DFT results

C20H17NO2 [P1] | r²SCAN+rVV10 | electron mass (at 10° from [1−11]) 2.3 m_e | electron mass (at 8° from [011]) 6.0 m_e | electron mass (at 21° from a) 15 m_e
ZrNiAl₂ [No. 63] | DFT-r2SCAN | permittivity at 633 nm (ε1) -0.02 | permittivity at 633 nm (ε2) 22
Sr₄ZnGa [No. 2] | DFT-r2SCAN | states at the Fermi level 0.66 per eV per atom
Sr₅Zn₂Al [No. 140] | DFT-r2SCAN | mean Bader basin volume (Sr) 26.3 Å³ | mean Bader basin volume (Zn) 43.2 Å³ | mean Bader basin volume (Al) 73.3 Å³
CrRhO4 [Cmmm] | r²SCAN+U | mean Bader basin volume (Cr) 7.0 Å³ | mean Bader basin volume (Rh) 10.4 Å³ | mean Bader basin volume (O) 10.6 Å³
TlCuZrS₃ [No. 63] | r²SCAN shifted to the HSE06 gap | refractive index at long wavelengths 2.94 | electronic permittivity 8.63 | refractive index at 589 nm 3.33 | birefringence at long wavelengths 0.258 | birefringence at 589 nm 0.386 | onset of direct absorption at 1 per μm 1.73 eV
Na₂(NH₃)H₂ [No. 8] | r²SCAN+rVV10 | nearest neighbours (N–H) 1.02 Å | nearest neighbours (H–H) 1.88 Å | nearest neighbours (Na–H) 2.23 Å
Nb₂GeSiSb₂ [No. 115] | DFT-r2SCAN | mean Bader charge (Nb) 0.94 e | mean Bader charge (Ge) -0.51 e | mean Bader charge (Si) -0.35 e | mean Bader charge (Sb) -0.51 e